Hf₄ZnN₂ (hafnium zinc nitride) (No. 63), (001) facet by r²SCAN -> surface energy per unit area 2.3 J/m2